DFT results

| crystal | symmetry | system | functional | result |
|---|---|---|---|---|
| LaZrTiIr2 | I-4m2 | - | DFT-r2SCAN | unsigned quadrupole coupling constant (QCC) of Zr 42.4 MHz; maximum zirconium nuclear quadrupole resonance (NQR) frequency 12.7 MHz; electric field gradient Vzz at Ti 3.57 ×10²¹ V/m²; (Vxx − Vyy)/Vzz at the Ti site 0.00; unsigned quadrupole coupling constant (QCC) of Ti 21.3 MHz; maximum titanium nuclear quadrupole resonance (NQR) frequency 4.57 MHz |
| Y₇Ge₃N₂ | No. 65 | - | DFT-r2SCAN | E_form -1.05 eV/atom |
| ScHfFe₄ | No. 216 | - | r2SCAN + spin-orbit coupling | spin-only magnetisation 0.94 T |
| WMo₆ | No. 139 | - | DFT-r2SCAN | density of electronic states at εF 0.56 per eV per atom |
| Ag₂HgSiSeS₃ | No. 8 | - | DFT-r2SCAN | conduction-band effective mass at 3° from the a axis 0.16 m₀; effective electron mass in the b direction 0.19 m₀; me* at 3° from the ab-plane normal 0.26 m₀ |
| Ca2YFe3Sn2O12 | P1 | 119Sn Mössbauer spectrum | DFT-r2SCAN | mean isomer shift δ with respect to CaSnO₃ or SnO₂ 0.19 mm/s |
| Ag₂NpI₈ | No. 12 | - | r2SCAN+rVV10 | V/N 41.5 Å³ per atom |
| C₁₆H₂₈Cu₄I₄N₄O₂S₂ | No. 2 | - | r2SCAN+rVV10 | N 2p PDOS per atom integrated over occupied states 3.3; centre of gravity of the occupied N 2p states with respect to the top of the valence band -5.67 eV; H 1s PDOS per atom integrated over occupied states 0.6; centre of gravity of the occupied H 1s states with respect to the top of the valence band -6.56 eV; Cu 3d PDOS per atom integrated over occupied states 9.8; centre of gravity of the occupied Cu 3d states with respect to the top of the valence band -1.48 eV |
| Y₆PTe₅ | No. 12 | - | r2SCAN+rVV10 | calculated electronic band gap Eg with SOC included 0.00 eV |
| SrYMg₂ | No. 123 | - | DFT-r2SCAN | compression modulus 30 GPa |
| Sc2Rh4GaGe | P4/mmm | - | DFT-r2SCAN | Ga 4p PDOS per atom integrated over occupied states 2.3; occupied Ga 4p band centre relative to EF -3.99 eV; Ge 4s PDOS per atom integrated over occupied states 1.4; occupied Ge 4s band centre relative to EF -10.09 eV; Ge 4p PDOS per atom integrated over occupied states 2.9; occupied Ge 4p band centre relative to EF -4.57 eV |
| SnN₂F₄ | No. 2 | - | r2SCAN+rVV10 | 24 component of the elastic stiffness tensor in Voigt notation 0.0 GPa; 25 component of the elastic stiffness tensor in Voigt notation 0.2 GPa; 26 component of the elastic stiffness tensor in Voigt notation -0.2 GPa; 34 component of the elastic stiffness tensor in Voigt notation -0.4 GPa; 35 component of the elastic stiffness tensor in Voigt notation -0.4 GPa; 36 component of the elastic stiffness tensor in Voigt notation 1.0 GPa |
| IrBiP | No. 14 | - | DFT-r2SCAN | 11 component of the elastic stiffness tensor in Voigt notation 248 GPa; 12 component of the elastic stiffness tensor in Voigt notation 80.6 GPa; 13 component of the elastic stiffness tensor in Voigt notation 77.6 GPa; 22 component of the elastic stiffness tensor in Voigt notation 315 GPa; 23 component of the elastic stiffness tensor in Voigt notation 73.0 GPa; 33 component of the elastic stiffness tensor in Voigt notation 267 GPa |
| PtAlO₂ | No. 166 | - | DFT-r2SCAN | reflectivity (450 nm) 32 %; reflectivity (550 nm) 28 %; reflectivity (633 nm) 40 %; reflectivity (650 nm) 42 % |
| Rb₂BrClF₈ | No. 71 | - | r2SCAN shifted to the HSE06 gap | long-wavelength refractive index 1.65; electronic part of the relative permittivity (εel) 2.72; index of refraction at 589 nm 1.68; static electronic birefringence 0.379; optical birefringence at 589 nm 0.410; Abbe number 34 |
| Rb₅N₂I₄ | No. 10 | - | r2SCAN+rVV10 shifted to the HSE06 gap | refractive index n along [010] at λ = 589 nm 1.73; refractive index at 589 nm in a direction 20° from the a axis 1.79; index of refraction at 589 nm for light polarized 18° from the c-axis 1.81 |
| MnHf(SO4)3 | R3c | - | r2SCAN+U | E_form -2.07 eV/atom |
| Ge₂PoO₆ | No. 162 | - | r2SCAN shifted to the HSE06 gap + spin-orbit coupling | long-wavelength refractive index 2.32; electronic part of the relative permittivity (εel) 5.36; index of refraction at 589 nm 2.46; static electronic birefringence 0.048; optical birefringence at 589 nm 0.058; Abbe number 9.3 |
| K₃Cr₂NpS₆ | No. 12 | - | DFT-r2SCAN | V/N 22.6 Å³ per atom |
| EuCoP₂O₇ | No. 2 | - | r2SCAN+U | saturation magnetization 0.36 T |
| FrCu₃O₂ | No. 164 | - | DFT-r2SCAN | average atomic basin volume of francium from Bader analysis 43.1 Å³; average atomic basin volume of copper from Bader analysis 18.6 Å³; average atomic basin volume of oxygen from Bader analysis 15.7 Å³ |
| C₂₈H₁₈N₄O₂ | No. 2 | - | r2SCAN+rVV10 | hole effective mass along a direction 22° from [11̄1̄] 2.8 m₀; hole effective mass along a direction 13° from [111] 6.8 m₀; hole effective mass along a direction 9° from [011̄] 34 m₀ |
| Cs2AgBi | Cmcm | - | r2SCAN+rVV10 shifted to the HSE06 gap | long-wavelength refractive index 2.74; electronic part of the relative permittivity (εel) 7.51; index of refraction at 589 nm 4.04; static electronic birefringence 0.452; optical birefringence at 589 nm 1.499; direct absorption onset at α = 1 μm⁻¹ 1.85 eV |
| NaPuCl₆ | No. 225 | - | r2SCAN+U | V/N 37.7 Å³ per atom |
| Hf3Zr3NbN8 | R-3m | - | DFT-r2SCAN | VLT (10 nm film) 82 %; hyperbolic window width 0.00 eV; interband ε2 averaged over 800–2500 nm 20 |
| SrCrRuP₂ | No. 119 | - | DFT-r2SCAN | unsigned quadrupole coupling constant (QCC) of Cr 12.2 MHz; maximum chromium nuclear quadrupole resonance (NQR) frequency 6.09 MHz; electric field gradient Vzz at Ru 3.88 ×10²¹ V/m²; (Vxx − Vyy)/Vzz at the Ru site 0.00; unsigned quadrupole coupling constant (QCC) of Ru 43.2 MHz; maximum ruthenium nuclear quadrupole resonance (NQR) frequency 12.9 MHz |
| MoNiRh₂ | No. 59 | - | DFT-r2SCAN | interband ε2 averaged over 800–2500 nm 59 |
| GdY₂Mg₃ZnTl₂ | No. 38 | - | DFT-r2SCAN | Gd 5d partial density of states at the Fermi level per eV per Gd atom 0.58; Gd 4f partial density of states at the Fermi level per eV per Gd atom 0.036; Y 4d partial density of states at the Fermi level per eV per Y atom 0.58; Zn 3d partial density of states at the Fermi level per eV per Zn atom 0.003; Tl 6s partial density of states at the Fermi level per eV per Tl atom 0.004; Tl 6p partial density of states at the Fermi level per eV per Tl atom 0.44 |
| Rb₂Na₃TlI₆ | No. 12 | - | r2SCAN+rVV10 | E_above_hull 19 meV per atom; cohesive energy per atom 2.75 eV/atom; mass density 4.27 g/cm3; formation energy E_f calculated with spin–orbit coupling (SOC) -1.382 eV/atom |
| Rb₂K₂HgSb₂ | No. 166 | - | r2SCAN+rVV10 | unsigned quadrupole coupling constant (QCC) of K 0.943 MHz; maximum potassium nuclear quadrupole resonance (NQR) frequency 0.472 MHz; electric field gradient Vzz at Sb 24.7 ×10²¹ V/m²; (Vxx − Vyy)/Vzz at the Sb site 0.00; unsigned quadrupole coupling constant (QCC) of Sb 324 MHz; maximum antimony nuclear quadrupole resonance (NQR) frequency 97.1 MHz |
| Ga₂Se₂S | No. 9 | - | DFT-r2SCAN | E(VB) − E(VB−1) 0.14 eV |
| V5WSi2 | P-4m2 | - | DFT-r2SCAN | calculated electronic band gap 0.00 eV |